| formula | system | method | remark | average length of the bonds undergoing the stretching vibration [Å] |
|---|---|---|---|---|
| (101)-oriented alpha-cristobalite SiO2 with 4.9 Q3 Si-OH surface sites per nm² | band of the C-C stretch of CH2 bonded to C and Si (mixed with the C-C stretch of CH3 bonded to C; rock of CH3 bonded to C; one mode per cell) at the reacting site after the step O-H* + Si(nPr)Cl3 → O-Si(nPr)Cl2* + HCl, 1.6 nm² cell | GGA-PBEsol | the product may have lower forms | 1.532 |